Simulation summary

Ir on In's site in bixbyite In2O3 in Ia-3 (charge +3, spin 3/2, on the In site with 6 O at a mean 2.18 Å, about S6 symmetry, nucleus: In with 6 O at 2.12 to 2.26 Å, 6.12 Å from the atom with the most spin, mean of 6 alike) was studied in HSE06 hybrid DFT (remark: the isotropic part lacks core polarization), where its A_iso(¹¹⁵In) equals -2.08 MHz and its axial hyperfine parameter b for indium-115 (with A∥ = a + 2b) equals 0.11 MHz.